DFT results

We ran PET-MAD-S 1.6 (machine-learned potential) on Pb₂GeSiO₈ (Cmm2) (biaxially strained by +1.5% in the (010) plane) and found that its strain energy per atom is 7.462 meV/atom and its average in-plane normal stress (+ tensile, − compressive) is 7.027 GPa.